First-principles data

| crystal | space group | system | functional | remark | result |
|---|---|---|---|---|---|
| YScO3 | R3c | - | PBEsol | without LO-TO splitting | highest Γ-point phonon frequency 640 cm-1 |
| Ga4PAs2Sb | I-4 | -1% uniaxial strain along [110] | HSE06 | - | calculated minimum direct band gap 1.149 eV; total energy per atom referenced to zero strain 0.881 meV atom⁻¹; uniaxial normal stress (compression negative) -1.200 GPa |
| Sr2MgIn3 | Cm | - | TPSS | - | calculated electronic band gap 0.00 eV |
| La2AlPb | Amm2 | - | MACE-MPA-0 (machine-learned potential) | - | volume per atom 31.6 A^3/atom |
| rock-salt HfC | - | +2% biaxial strain in the (111) plane | SG4 | - | volume per atom 12.5 A^3/atom |
| Rb2NaScCl6 | Fm-3m | - | HSE06 | doubtful: two programs disagree under PBEsol | median ħω of optical transitions 11.24 eV |
| InGa5B2P8 | R3m | - | MACE-MPA-0 (machine-learned potential) | without LO-TO splitting | highest Γ-point phonon frequency 578 cm-1 |
| ZrTi2S3H3Br3 | Cm | - | LDA | - | volume per atom 15.4 A^3/atom |
| BaRh2Sn | R-3m | - | WC | - | DOS near E_F (about ±0.2 eV) 0.732 states/eV per atom; average v_F 4.173 10⁵ m/s |
| tetragonal SrCuO2 | - | +2.25% uniaxial strain along [100] | PBEsol | - | DOS near E_F (about ±0.2 eV) 0.181 states/eV per atom; average v_F 6.675 10⁵ m/s; total energy per atom referenced to zero strain 3.985 meV atom⁻¹; uniaxial normal stress (compression negative) 4.269 GPa |
| GaAl2N3 | P3m1 | - | mBEEF | doubtful: the cell isn't fully relaxed | volume per atom 10.6 A^3/atom |
| ordered InSe0.25S0.75 | Pm | - | HSE06+D3(BJ) | - | calculated electronic band gap 1.49 eV |
| Tl2GeCl5Br | I4mm | - | LAK | doubtful: it includes the strain energy of another functional's geometry | ΔE_f -1.19 eV per atom |
| Zr2Pt2GeSi | R3m | - | r2SCAN | - | lattice parameter a 4.340 Å; cell parameter along the c axis 21.27 Å; density 9.670 g/cm3; mean nearest-neighbour (NN) spacing 2.638 Å |
| K2NaSbS2Se2 | Fmm2 | - | PBEsol | - | direction-averaged hole mass m_h (harmonic mean) 1.064 mₑ; G_VRH 6.61 GPa; VRH-averaged elastic modulus E 17.65 GPa; largest normal-mode wavenumber at the simulation cell's Brillouin-zone center 348.0 cm-1; Poisson's ratio (Hill) 0.336; speed of sound (longitudinal, polycrystalline) 2.827 km s⁻¹ |
| NbTaS3Se | P3m1 | - | HSE06 | - | DOS near E_F (about ±0.2 eV) 0.483 states/eV per atom |
| Zr3SSeTe4 | P3m1 | -2% biaxial strain in the (0001) plane | HSE03+SOC | - | calculated electronic band gap 0.00 eV |
| Ca2Ga3 | Immm | on the lattice of Ca2Al3 | r2SCAN | - | mean nearest-neighbour (NN) spacing 2.887 Å; mean distance between the Ga site and its first-shell neighbors 2.676 Å |
| NiSnF6 | R-3 | - | PBEsol+SOC | - | highest spin magnetic moment among all atomic sites 1.700 μB; maximum absolute site-resolved orbital moment m_orb 0.179 μB |
| InAl2Ga2As5 | Imm2 | - | PBEsol | doubtful | ε_∞ (isotropic average) 12.12; n_avg (long-wavelength limit, mean over directions) 3.482 |
| Zr4Rh4BiSb3 | P-43m | - | vdW-DF3-opt1 | - | energy relative to the composition-weighted average of ZrRhSb and ZrRhBi in their F-43m forms 1.676 meV atom⁻¹ |
| ordered Hg0.5Cd0.5Te | P3m1 | on the lattice of PbCdTe2 | r²SCAN+rVV10 | - | lowest ω_opt(Γ) (< 0 if imaginary) -27.01 cm-1 |
| LaZnSi | I-4m2 | on the lattice of LaAuSi | HSE06 | - | DOS near E_F (about ±0.2 eV) 0.502 states/eV per atom |
| Zr2PdSi2 | Immm | - | PBEsol | - | ΔE_f -1.02 eV per atom |